Simulation summary

compound  case  functional  remark  core-level Co 2p3/2 binding-energy shift (relative to Co bonded to 5 C and Co in gaseous CCTBA, after adding the adsorbate-free surface's work function) [eV]
Co(0001) (clean surface)  Co atom (in C11H10Co2O5; bonded to 5 C, and to 2 Co of the surface) of the adsorbed product of the step CCTBA → CO* + C11H10Co2O5* (CCTBA dissociates at its Co-C bond), coverage 1.19 per nm²  PBEsol ΔSCF on r²SCAN+rVV10 geometries  not checked against measurements; the product may have lower forms; less sure for a transition metal in a compound  -2.63